{"compound": "trigonal Ti2VCN2", "space_group": "No. 156", "system": "neutral vacant Ti site (Va_Ti) (next to 6 N), 24-atom simulation cell, with respect to the elemental phases", "method": "DFT (r2SCAN)", "remark": "doubtful: it includes the strain energy of another functional's geometry", "defect formation energy [eV]": 3.4}
{"compound": "GaGeTe", "system": "neutral vacant Ge site (Va_Ge) in a sheet, 24-atom simulation cell, with respect to the elemental phases", "method": "DFT-PBE", "remark": "doubtful: it includes the strain energy of another functional's geometry", "defect formation energy [eV]": 1.9}
{"compound": "orthorhombic WPtPd", "space_group": "No. 44", "system": "neutral vacant Pd site (Va_Pd), (001) biaxial strain ε = -1.2% (indexed on the ordered crystal's axes), 27 atoms per cell, elemental reference states", "method": "DFT-PBEsol", "defect formation energy [eV]": 2.3}
{"compound": "trigonal Mo2S3Se", "space_group": "No. 156", "system": "neutral vacant S site (Va_S) (site 2 of 3), 24-atom simulation cell, with respect to the elemental phases", "method": "PBE+D3(BJ)", "defect formation energy [eV]": 3.4}
{"compound": "NbW3S8", "space_group": "Pmm2", "system": "neutral W vacancy (site 3 of 3), 24-atom cell, from the pure elements", "method": "PBE+D3(BJ)", "defect formation energy [eV]": 6.4}
{"compound": "trigonal HfNbCrN3", "space_group": "No. 156", "system": "neutral vacant Cr site (Va_Cr), 24-atom simulation cell, with respect to the elemental phases", "method": "PET-OMat-S (machine-learned potential)", "defect formation energy [eV]": -0.1}
{"compound": "orthorhombic Ge3Si3N8", "space_group": "No. 44", "system": "neutral vacant N site (Va_N) (site 2 of 4), 28-atom simulation cell, with respect to the elemental phases", "method": "DFT-PBE", "defect formation energy [eV]": 2.5}
{"compound": "orthorhombic TaNbAsP", "space_group": "No. 44", "system": "neutral vacant Ta site (Va_Ta), 36-atom simulation cell, with respect to the elemental phases", "method": "MACE-MPA-0 (machine-learned potential)", "defect formation energy [eV]": 2.3}
{"compound": "ferroelectric LiNbO3", "space_group": "R3c", "system": "neutral Li interstitial, 40-atom cell, from the pure elements", "method": "DFT (LDA)", "remark": "doubtful: it includes the strain energy of another functional's geometry", "defect formation energy [eV]": -1.2}
{"compound": "trigonal Li2HfF6", "space_group": "No. 162", "system": "neutral Hf interstitial (Hf_i), 27-atom simulation cell, with respect to the elemental phases", "method": "DFT-PBE", "defect formation energy [eV]": 5.3}
{"compound": "TaSiCSn", "space_group": "Pmm2", "system": "neutral Ta vacancy, 32-atom cell, from the pure elements", "method": "PET-OMAD-S (machine-learned potential)", "defect formation energy [eV]": 1.1}
{"compound": "hexagonal TaW2N3", "space_group": "No. 187", "system": "neutral vacant W site (Va_W), 24-atom simulation cell, with respect to the elemental phases", "method": "DFT (LDA)", "remark": "doubtful: it includes the strain energy of another functional's geometry", "defect formation energy [eV]": -0.8}
{"compound": "CaPbF4", "space_group": "R-3m", "system": "neutral Pb vacancy, under -1% of biaxial strain in the (0001) plane ({111} on the underlying cubic axes), 24-atom cell, from the pure elements", "method": "DFT-PBE", "remark": "doubtful: it includes the strain energy of another functional's geometry", "defect formation energy [eV]": 4.9}
{"compound": "orthorhombic GeSiO4", "space_group": "No. 65", "system": "neutral vacant Ge site (Va_Ge), 24-atom simulation cell, with respect to the elemental phases", "method": "PET-OMat-S (machine-learned potential)", "defect formation energy [eV]": 10.2}
{"compound": "cubic CdO", "space_group": "No. 225", "system": "neutral vacant Cd site (Va_Cd), oxygen-rich, 32 atoms/cell", "method": "DFT (r2SCAN)", "defect formation energy [eV]": 2.1}
{"compound": "trigonal Sr2CaF6", "space_group": "No. 164", "system": "neutral vacant Ca site (Va_Ca), 36-atom simulation cell, with respect to the elemental phases", "method": "DFT-PBE", "remark": "doubtful: it includes the strain energy of another functional's geometry", "defect formation energy [eV]": 13.7}
{"compound": "cubic SnSi7", "space_group": "No. 215", "system": "neutral vacant Sn site (Va_Sn), tin-rich, 64 atoms/cell", "method": "DFT (r2SCAN)", "defect formation energy [eV]": 3.4}
{"compound": "tetragonal ZrSiTe", "space_group": "No. 129", "system": "neutral interstitial B (B_i), 24-atom simulation cell, with respect to the elemental phases", "method": "DFT (r2SCAN)", "remark": "doubtful: it includes the strain energy of another functional's geometry", "defect formation energy [eV]": 2.6}
{"compound": "cubic Ga4PN3", "space_group": "No. 215", "system": "neutral vacant P site (Va_P), 64-atom simulation cell, with respect to the elemental phases", "method": "DFT (LDA)", "defect formation energy [eV]": 1.6}
{"compound": "tetragonal LaAuAl3", "space_group": "No. 107", "system": "neutral La interstitial (La_i), 25-atom simulation cell, with respect to the elemental phases", "method": "DFT-PBE", "defect formation energy [eV]": 5.0}
{"compound": "Zr3Ge3N8", "space_group": "R-3m", "system": "neutral Zr vacancy (4-fold site), 28-atom cell, from the pure elements", "method": "optB88-vdW", "remark": "doubtful: it includes the strain energy of another functional's geometry", "defect formation energy [eV]": 10.8}
{"compound": "trigonal Si6Ge5Sn", "space_group": "No. 156", "system": "neutral Ge interstitial (Ge_i), 36-atom simulation cell, with respect to the elemental phases", "method": "DFT-PBE", "defect formation energy [eV]": 2.5}
{"compound": "monoclinic InGa4P3As2", "space_group": "No. 8", "system": "neutral antisite In on the Ga sublattice (In_Ga) (site 2 of 4), 30-atom simulation cell, with respect to the elemental phases", "method": "DFT-PBEsol", "remark": "doubtful: it includes the strain energy of another functional's geometry", "defect formation energy [eV]": 0.2}
{"compound": "Pd", "system": "neutral monovacancy (Va_Pd), 27-atom simulation cell, with respect to the elemental phases", "method": "EAM (force field)", "defect formation energy [eV]": 1.6, "measured": "Pd (fcc, Fm-3m): vacancy formation energy = 1.85 eV"}